α-cristobalite SiO2(101) with 4.9 single silanols per nm², N atom (in C4H13N2OV; bonded to 2 C and V; one of 2 alike) of the adsorbed product of the step O-V(NMe2)3* + H2O → O-V(NMe2)2(OH)* + HNMe2 (earlier: V(NMe2)4 binds at O-H and loses NMe2 as HNMe2), coverage 0.61 per nm² by HSE06 ΔSCF on r²SCAN+rVV10 geometries (remark: its lab check passed, but had no case like this; the product may have lower forms) => N 1s BE (vs. E_vac of the adsorbate-free surface, one-point calibration to experiment) 404.12 eV
β-Si3N4(0001) (6.0 NH2/nm², 6.0 NH/nm²), N atom (in a molecule with no bond to the surface; bonded to 2 C and Zr; accepting an H bond from N; one of 4 alike) of intact adsorbed Zr(NEtMe)4, coverage 0.67 × 10¹⁴ cm⁻² by r²SCAN ΔSCF on r²SCAN+rVV10 geometries (remark: its lab check passed, but had no case like this) => N 1s BE (vs. E_vac of the adsorbate-free surface, one-point calibration to experiment) 402.00 eV, ΔBE(N 1s) vs. the substrate peak 1.58 eV, initial-state contribution to the substrate-referenced nitrogen 1s binding-energy shift 1.42 eV, final-state contribution to the N 1s core-level shift relative to the substrate peak 0.16 eV
bare cubic TaN(100), distorted, surface N atom (bonded to 4 Ta, and to B of the adsorbate; 0.2 Å above the adsorbate-free surface's top heavy atom) beside intact adsorbed BCl3, coverage 0.65 per nm² by RPBE ΔSCF on r²SCAN+rVV10 geometries (remark: its lab check passed, but had no case like this; the thin slab distorts; the surface is metastable, as it has a lower form; the slab is probably too thin, so it may be 0.4 eV off; a bond of the surface opens) => N 1s binding energy (referenced to the Fermi level, calibrated to one measured line) 398.25 eV, ΔBE(N 1s) vs. the substrate peak -0.20 eV
aminated (001)-oriented monoclinic HfO2 with surface densities of 3.8 nm⁻² for bridging NH2 and 3.8 nm⁻² for bridging OH, surface N atom (bonded to 2 H, O and Hf; donating an H bond to O; 0.1 Å above the adsorbate-free surface's top heavy atom) beside reacted XeF2 (split into Xe (with no bond to the surface) and 2 × F (on Hf)), coverage 0.95 × 10¹⁴ cm⁻² by PBEsol ΔSCF on r²SCAN+rVV10 geometries (remark: its lab check passed, but had no case like this; the surface is metastable, as it has a lower form; other products may be lower; less sure, as electrons probably drifted into a level that the hole pulls down) => N 1s BE (vs. E_vac of the adsorbate-free surface, one-point calibration to experiment) 406.07 eV
Ge(100)-(2×1), with one OH and one H on each dimer, and every OH on the same side of the row, N atom (in F2N; bonded to 2 F, and to Ge of the surface) of reacted NF3 (split into F2N (on Ge) and F (on Ge)), coverage 0.78 per nm² by PBEsol ΔSCF on r²SCAN+rVV10 geometries (remark: other products may be lower; less sure, as electrons probably drifted into a level that the hole pulls down) => N 1s BE (vs. E_vac of the adsorbate-free surface, one-point calibration to experiment) 406.89 eV
pristine Ir(111), N atom (bonded to 2 C and Al, and to Ir of the surface; one of 2 alike) of intact adsorbed Al(NMe2)3, coverage 0.98 × 10¹⁴ cm⁻² by PBEsol ΔSCF on r²SCAN+rVV10 geometries (remark: its lab check passed, but had no case like this) => N 1s binding energy (referenced to the Fermi level, calibrated to one measured line) 398.49 eV
bare AlN(10-10), surface N atom (bonded to 3 Al, and to Mo of the adsorbate; level with the adsorbate-free surface's top heavy atom) beside reacted MoF6 (split into F4Mo (on Al and N) and 2 × F (on Al)), coverage 1.08 per nm² by PBEsol ΔSCF on r²SCAN+rVV10 geometries (remark: its lab check passed, but had no case like this; other products may be lower; less sure, as electrons probably drifted into a level that the hole pulls down) => N 1s BE (vs. E_vac of the adsorbate-free surface, one-point calibration to experiment) 402.28 eV, ΔBE(N 1s) vs. the substrate peak 0.93 eV